trigonal LiLuSTe [P3m1] by hybrid DFT (HSE06) → theoretical smallest direct gap 3.594 eV
cubic N<sub>4</sub>ScZr<sub>3</sub> [Pm-3m] by OFR2 → volume 11.8 Å³/atom
CoAl3 [P4/mmm] by DFT (r2SCAN) → resistivity times mean free path, ρλ (in the basal plane) 10.18 10⁻¹⁶ Ω m², resistivity times mean free path, ρλ (along c) 9.807 10⁻¹⁶ Ω m²
monoclinic CaIn<sub>2</sub>O<sub>4</sub> [P2<sub>1</sub>/m] by vdW-DF3-opt2 → volume 14.2 Å³/atom
trigonal F<sub>2</sub>O<sub>6</sub>P<sub>2</sub>Zr [P-3m1] by DFT-PBEsol (remark: doubtful: it includes the strain energy of another functional's geometry) → formation energy -2.81 eV/atom
monoclinic Mg<sub>3</sub>Nb<sub>2</sub>O<sub>8</sub> [C2/m], uniaxially strained by -4.5% along [001] by MACE-MPA-0 (machine-learned potential) → energy relative to the unstrained cell 11.51 meV/atom, uniaxial stress, positive in tension -6.528 GPa
tetragonal ordered Sr<sub>0.8</sub>Ca<sub>0.2</sub>S [I4/mmm] by AM05 → formation energy -2.10 eV/atom
rhombohedral Pb<sub>3</sub>Se<sub>4</sub>Sn [R-3m] by DFT-PBEsol → formation energy -0.52 eV/atom
tetragonal AlCuPt<sub>2</sub> [P4/mmm] by DFT (r2SCAN) → resistivity times mean free path, ρλ (in the basal plane) 24.46 10⁻¹⁶ Ω m², resistivity times mean free path, ρλ (along c) 15.75 10⁻¹⁶ Ω m²
RaPbSe2 (radium lead selenide) [R-3m] by hybrid DFT (HSE06) → theoretical band gap 2.12 eV
tetragonal CuNiSn<sub>4</sub> [P4/mmm] by hybrid DFT (HSE06) (remark: without LO-TO splitting) → highest zone-center phonon frequency 169 cm-1
tetragonal AsPd<sub>5</sub>Si [P4/mmm] by DFT (r2SCAN) → elastic constant C33 215.3 GPa, elastic constant C44 59.60 GPa, Poisson's ratio (Hill average) 0.382, longitudinal speed of sound in a polycrystal 4.847 km/s, transverse speed of sound in a polycrystal 2.117 km/s, elastic Debye temperature 287.4 K